| formula | symmetry | method | volumetric mass density [g/cc] | energy relative to competing phases [meV/atom] | atomization energy per atom [eV per atom] |
|---|---|---|---|---|---|
| rhombohedral Ba₂AgO₂Cl | R3̄m | r2SCAN+rVV10 | 4.87 | 21 | 4.72 |